## Ti3Te4 (space group P63/m)
r2SCAN+SOC results
density of states within about 0.4 eV of the Fermi level: 0.707 states/eV per atom

## Ir7Ge2Si2 (space group P3m1)
DFT (PBEsol) results
density of states within about 0.4 eV of the Fermi level: 0.546 states/eV per atom

## NbMo3SSe7 (space group P3m1)
hybrid DFT (HSE06) results
density of states within about 0.4 eV of the Fermi level: 0.169 states/eV per atom

## Cd$_6$SrZn$_4$ (space group P-6m2, no. 187)
HISS results
density of states within about 0.4 eV of the Fermi level: 0.246 states/eV per atom

## ZrMo3V2N6 (space group P3m1)
hybrid DFT (HSE06) results
density of states within about 0.4 eV of the Fermi level: 0.288 states/eV per atom

## CCd$_3$N$_2$Ti$_9$ (space group P-3m1, no. 164)
DFT (r2SCAN) results
density of states within about 0.4 eV of the Fermi level: 0.713 states/eV per atom

## Fe$_2$Pd$_5$Pt$_2$ (space group C2/m, no. 12), AFM, alternating (010) planes
DFT (PBEsol) results
density of states within about 0.4 eV of the Fermi level: 1.032 states/eV per atom
largest spin moment on one atom: 3.121 μB
energy relative to the ferromagnetic start: 48.52 meV per Fe atom

## ordered TiSe$_{1.5}$Te$_{0.5}$ (space group P-6m2, no. 187), cell parameters taken from Mo$_2$Se$_3$Te
DFT-LDA results
density of states within about 0.4 eV of the Fermi level: 0.661 states/eV per atom

## Ba4TiRu3O12 (space group R-3m), at 2.5 GPa
DFT (PBEsol) results
density of states within about 0.4 eV of the Fermi level: 0.453 states/eV per atom
spin polarisation near the Fermi level: -13.60 %
largest spin moment on one atom: 0.748 μB

## GaHf$_3$MnSb$_2$Zr$_2$ (space group Amm2, no. 38), ferromagnetically ordered
TPSS results
density of states within about 0.4 eV of the Fermi level: 0.595 states/eV per atom
spin polarisation near the Fermi level: 9.30 %
largest spin moment on one atom: 3.774 μB

## Mo$_9$Ta$_2$Ti (space group Immm, no. 71)
TM results
density of states within about 0.4 eV of the Fermi level: 0.556 states/eV per atom

## RhSn4 (space group P3121), at 1.5 GPa
hybrid DFT (HSE06) results
density of states within about 0.4 eV of the Fermi level: 0.244 states/eV per atom

## F$_3$Mn (space group Pm-3m, no. 221), AFM, alternating (001) planes
DFT (r2SCAN) results
density of states within about 0.4 eV of the Fermi level: 0.198 states/eV per atom
largest spin moment on one atom: 3.411 μB
expt.: F3Mn (monoclinic, C2/c): ordered moment 4 μB (for Mn, neutron diffraction)

## CoRu (space group P-3m1, no. 164)
hybrid DFT (HSE06) results
density of states within about 0.4 eV of the Fermi level: 0.443 states/eV per atom
spin polarisation near the Fermi level: -37.34 %
largest spin moment on one atom: 2.308 μB

## O$_4$WY (space group I4$_1$/a, no. 88)
DFT (PBEsol) results
density of states within about 0.4 eV of the Fermi level: 0.593 states/eV per atom

## Ag2CdSiTe4 (space group Ama2)
DFT-LDA results
density of states within about 0.4 eV of the Fermi level: 0.373 states/eV per atom

## ordered Sn$_{1.25}$Si$_{0.75}$Pb (space group P3m1, no. 156), P = 2 GPa
LAK results
density of states within about 0.4 eV of the Fermi level: 0.163 states/eV per atom

## triclinic CuWO4 (space group P-1), +1.2% biaxial strain in the (001) plane
DFT (r2SCAN) results
density of states within about 0.4 eV of the Fermi level: 0.355 states/eV per atom
energy relative to the unstrained cell: 2.051 meV/atom
mean in-plane stress, positive in tension: 2.654 GPa

## VSnTeS2Se (space group Cm)
rVV10 results
density of states within about 0.4 eV of the Fermi level: 0.612 states/eV per atom
spin polarisation near the Fermi level: 30.06 %
largest spin moment on one atom: 0.994 μB

## CaCuGe$_3$Pd$_2$Sr (space group P1, no. 1), -1% uniaxial strain parallel to [001]
hybrid DFT (HSE06) results
density of states within about 0.4 eV of the Fermi level: 0.384 states/eV per atom
energy relative to the unstrained cell: 0.337 meV/atom
uniaxial stress, positive in tension: -0.571 GPa

## monoclinic Cr5Te8 (space group C2/m)
DFT (r2SCAN) results
density of states within about 0.4 eV of the Fermi level: 0.334 states/eV per atom
spin polarisation near the Fermi level: 51.36 %
largest spin moment on one atom: 3.416 μB

## Ag3Rh3Ir6Al4 (space group Cm), at 6 GPa
hybrid DFT (HSE06) results
density of states within about 0.4 eV of the Fermi level: 0.566 states/eV per atom

## InSb (space group Cmcm, no. 63), P = 4 GPa
DFT (PBEsol) results
density of states within about 0.4 eV of the Fermi level: 0.378 states/eV per atom

## ordered Fe$_2$CoSn$_{0.25}$Ge$_{0.75}$ (space group P-43m, no. 215)
hybrid DFT (HSE06) results
density of states within about 0.4 eV of the Fermi level: 0.473 states/eV per atom
spin polarisation near the Fermi level: -55.96 %
largest spin moment on one atom: 3.194 μB